Calculations on Cr_Fe in FePt3 (P4/mmm, no. 123) (1-in-8 replacement) with DFT-PBEsol yield a substitution energy of -0.1 eV.
Calculations on Mn_i^0 in Ca5MnSe6 (C2/m, no. 12) (36-atom cell, chemical potentials of the pure elements) with DFT-r2SCAN yield a formation energy of 2.3 eV.
With DFT-PBEsol, we obtain for V_Zn^0 (next to 3 S and 1 Se) in Hg2Zn2S3Se (Pm, no. 6) (32-atom cell, chemical potentials of the pure elements) a formation energy of 3.2 eV.
With HISS, we obtain for the (11-20) surface of ZnMoN2 (P63/mmc) (7.2 Å film) a computed band gap of 1.1 eV.